Simulation summary

Calculations on Ga₂In₂Te₅Se (Cm) with PBEsol+D3 (remark: doubtful: it includes the strain energy of another functional's geometry) yield an energy of mixing from InGaSe3 and InGaTe3 in the Cmc21 structure of 15.51 meV/atom.
Calculations on Ga₂In₂Te₃Se₃ (Cm) with PBEsol+D3 (remark: doubtful: it includes the strain energy of another functional's geometry) yield an energy of mixing from InGaSe3 and InGaTe3 in the Cmc21 structure of 21.61 meV/atom.